DFT results

Compound  System  Method  Remark  Result
interstitial H in amorphous In-Ga-Sn-Zn oxide (In:Ga:Sn:Zn = 2:1:1:2)  mean over 3 sites with 1 In + 1 Zn around the site, Fermi level at the conduction band minimum, against ½H2  DFT-HSE06  a learned potential made the glass; not checked against measurements  formation energy of the defect with charge -1 (non-hydride configurations excluded at charge -1) 1.17 eV
CH<sub>2</sub> adsorbed on Rh(111) already carrying 9.9 CO adsorbates per square nanometre  1.01 nm² surface supercell  r2SCAN+rVV10//rev-vdW-DF2  the same calculation in rev-vdW-DF2 missed its lab check on clean surfaces; the slab's lower magnetic state isn't used  E<sub>form</sub> using CH<sub>4</sub> gas and H<sub>2</sub> gas as references 1.06 eV; ΔΔE_ads vs. clean surface (positive = weaker binding) 0.45 eV
AlClI on Al-terminated NiAl(100)  -  rev-vdW-DF2  this method missed its lab check; some starts fell apart, so it may be short-lived  formation energy taking Al(s), HCl(g), HI(g) and H<sub>2</sub>(g) as the reference states -3.82 eV
H atom adsorbed on Ir(111) at a Cl precoverage of 7.8 nm⁻²  1.03 nm² surface supercell  RPBE//rev-vdW-DF2  the same calculation in rev-vdW-DF2 missed its lab check on clean surfaces; the search may have missed a lower arrangement of the layer  E<sub>f</sub> [reference species: H<sub>2</sub>(g)] -0.02 eV; ΔΔE_ads vs. clean surface (positive = weaker binding) 0.36 eV
interstitial C near the interface of SiO2 on 4H-SiC(1-100)  1.2 Å into the amorphous SiO2 from interface 2, bonded to 1 C + 3 Si at charge +2, bonded to 4 Si at charge -2, Fermi level at the VBM of 4H-SiC, against graphite  DFT-r2SCAN  one site in one model; includes a wider rearrangement of the stack; the defect moves or rebonds away from this site; not converged with the cell's size; not checked against measurements  formation energy (q = 0) 2.52 eV
adsorbed CHCC on Hf/N-terminated HfN(100)  -  r2SCAN+rVV10//rev-vdW-DF2  the same calculation in rev-vdW-DF2 missed its lab check  E<sub>form</sub> using CH<sub>4</sub> gas and H<sub>2</sub> gas as references 4.64 eV
ZrI adsorbed on Al-terminated D023-ZrAl3(110)  -  r2SCAN+rVV10//rev-vdW-DF2  the same calculation in rev-vdW-DF2 missed its lab check  ΔE<sub>f</sub> (vs. Zr(s), HI(g), H<sub>2</sub>(g)) -2.28 eV
an O vacancy holding one H in amorphous In-W-Zn oxide (In:W:Zn = 3:1:2)  mean over sites, Fermi level at the conduction band minimum, against ½O2 and ½H2  DD-PBE0  a learned potential made the glass; not checked against measurements; single trapped electrons weren't searched, and may be lower in hybrids  defect formation energy, q = +1 3.72 eV